First-principles data

formula & space group & case & functional & resistivity at 300 K [μΩ cm] \\
\hline
TiIn & P4/mmm & on the lattice of TiAl & DFT (r2SCAN) & 9 \\
Ti3MoSi2 & P-3m1 & on the lattice of Ti3MoAl2 & DFT-PBEsol & 89 \\